Q: What does PBEsol ΔSCF on r²SCAN+rVV10 geometries give for a surface Hf atom (bonded to 6 O, and to F of the adsorbate; 1.0 Å below the adsorbate-free surface's top heavy atom) beside reacted SiF4 (split into F3Si (on Hf and O) and F (on Hf)) on bare monoclinic HfO2(001) (coverage 0.95 per nm²) (remark: its lab check passed, but had no case like this; the surface is metastable, as it has a lower form; its calibration, in a metal, may not carry over; other products may be lower; less sure for a transition metal in a compound)?
A: The BE(Hf 4f7/2) relative to E_vac of the surface prior to adsorption (single-line experimental calibration) is 21.76 eV.